| formula | symmetry | system | functional | remark | result |
|---|---|---|---|---|---|
| gaseous Ir(NMe3) | - | name: (trimethylamine)iridium | ωB97M-V//ωB97X-D3(BJ) | not checked against measurements | adiabatic ionization energy (AIE) including structural rearrangement of the cation 5.95 eV |
| elemental silicon | Fd-3m, No. 227 | 1/2[1-10](111) slip, shuffle set, ε_xx = ε_yy = +2% with x and y in the slip plane | HSE06 on r2SCAN geometries | not checked against measurements; the cell has little or no gap | unstable stacking energy, atoms relaxed laterally as well as along the fault normal 1911 mJ/m² |
| reaction Mo(CH3NCH2)(N(CH3)2)* → Mo(N(CH3)2)* + CH3NCH2* on Si-terminated hexagonal MoSi2(10-11) | - | - | harmonic transition-state theory on optB88-vdW//rev-vdW-DF2 | the same calculation in rev-vdW-DF2 missed its lab check on barriers; only an estimate, as no saddle converged | 200 °C forward rate constant, log10(k/s⁻¹) 11.2; 300 °C forward rate constant, log10(k/s⁻¹) 11.4; 400 °C forward rate constant, log10(k/s⁻¹) 11.5; 300 °C reverse rate constant per site at unit coverages, log10(k/s⁻¹) 8.3 |
| Co(C5H7O2)(H2O)4⁺ (aq) | - | octahedral, quartet, ligand bound by 2 carbonyl O; ligand, in any protonation state: acetylacetonate | ωB97M-V/SMD//B3LYP-D4 with no outer waters | - | lowest Wiberg bond order from Co to the ligand's carbonyl O 0.21; highest Wiberg bond order from Co to the ligand's carbonyl O 0.22; lowest Co–OH2 Wiberg bond index 0.14; greatest Co–O_w Wiberg index among the water ligands 0.15 |